Computed values

| compound | symmetry | case | method | remark | result |
|---|---|---|---|---|---|
| In$_{2}$Ca$_{3}$Si$_{3}$O$_{12}$ garnet | - | - | r2SCAN with HSE06 band edges | - | p-type doping limit above the VBM 1.21 eV; n-type Fermi-level limit below the conduction band edge 0.87 eV |
| BeZn$_{3}$Te$_{4}$ | I$\bar{4}$2m, tetragonal | Te vacancy defect | DD-RSH-CAM | further charges may be stable | charge-state transition level (0/+2) referenced to the VBM 0.99 eV; charge-state transition level (0/+2) under the CBM 2.16 eV; charge-state transition level (-2/0) referenced to the VBM 1.96 eV; charge-state transition level (-2/0) under the CBM 1.19 eV |
| Re$_{2}$N(10$\bar{1}$1) | P6$_{3}$/mmc, hexagonal | Re termination above Re and, on the other side, Re termination above N | DFT-r2SCAN | - | mean specific surface energy 2.94 J m⁻²; half the trace of the mean surface stress tensor (tensile positive) 4.4 N/m |
| Ga$_{4}$Au$_{2}$YCa(011) | Amm2, orthorhombic | Y termination above Au | DFT-r2SCAN | - | workfunction 3.0 eV |
| BaPtGa3 | I4mm | (101) surface, ending in Ba over Ga and Pt | DFT-r2SCAN | - | workfunction 1.9 eV |
| AgCuZnSnTe4 | I-4 | Tb on Ag's site, in the growth that favours it most | r2SCAN+rVV10 with HSE06 band edges | further charges may be stable | formation energy at the VBM for charge state +2 2.16 eV; formation energy at the VBM for charge state 0 2.60 eV |
| ZrO$_{2}$ | P4$_{2}$/nmc, tetragonal | Mo at the Zr position | DFT-HSE06 | - | full width at half maximum of the emission band at 300 K for electron capture at charge +2 0.75 eV |
| Ba6SnO2 | C2/m | - | r2SCAN+rVV10 | - | monolayer total magnetic moment 0.28 μB per formula unit; monolayer thickness t (top to bottom atomic plane) 6.21 Å; interlayer spacing in the crystal 8.64 Å; closest atomic contact between neighboring layers 4.08 Å |
| Ti$_{3}$Ca$_{2}$O$_{8}$ | C2/m, monoclinic | O vacancy defect, site 4i at 0.4 0 0.55, in the growth that favours it most | r2SCAN with HSE06 band edges | further charges may be stable | defect formation energy E^f for a mid-gap Fermi level -1.42 eV |
| 15R-SiC | - | Li interstitial | r2SCAN with HSE06 band edges | - | charge-state transition level (0/+1) referenced to the VBM 2.81 eV; charge-state transition level (0/+1) under the CBM 0.05 eV |
| Ag1 Dy3 Ge1 S7 | P63 | Ag vacancy (V(Ag)) | r2SCAN with HSE06 band edges | - | no. of unpaired e⁻ (charge 0) 1; no. of unpaired e⁻ (charge -1) 0.00 |
| Zn$_{4}$CdSe$_{5}$(100) | I$\bar{4}$m2, tetragonal | Zn4CdSe5 termination above Zn4CdSe5, from the bulk band edges | DFT-r2SCAN | - | electron affinity 4.3 eV |
| Ba(SCN)Cl·H2O | Pnma | - | r2SCAN+rVV10 | - | monolayer EA 1.28 eV; monolayer thickness t (top to bottom atomic plane) 9.08 Å; interlayer spacing in the crystal 9.95 Å; closest atomic contact between neighboring layers 2.38 Å |
| InBi | P4/nmm | dilute Sr solute | r2SCAN+rVV10 | it replaces Bi | solution energy at the solubility limit 0.83 eV; volume difference relative to the pure host 4.3 Å³ per solute atom |
| SnCoO$_{3}$(11$\bar{2}$0) | R3c, rhombohedral | O termination above O and O, from the bulk band edges | DFT-HSE06 | - | valence band maximum below the vacuum level 7.6 eV |
| CrB-type NiPr(010) | - | Pr termination above Ni | DFT-r2SCAN | - | γ$_{surf}$ 0.7 J m⁻² |